We ran r2SCAN on a neutral Y_{Cu} center in CuRu3Y2 (R-3m) (24-atom cell) and found that its density of states within about 0.4 eV of the Fermi level is 0.959 states/eV per atom. We ran r2SCAN+SOC on Ta4WC2N3 (Cm) and found that its density of states within about 0.4 eV of the Fermi level is 0.320 states/eV per atom. When Zn substituting for Al in NiAl (I41/amd) (1 in 18) is calculated with HSE06, the density of states within about 0.4 eV of the Fermi level is 0.190 states/eV per atom. We ran r2SCAN+SOC on a neutral Ag_{Pt} center in Ag5Pt4 (I4/mmm) (27-atom cell) and found that its density of states within about 0.4 eV of the Fermi level is 0.537 states/eV per atom.